Computed values

GaTlSeTe [Pm]
functional: LDA
volume: 27.0 Å³/atom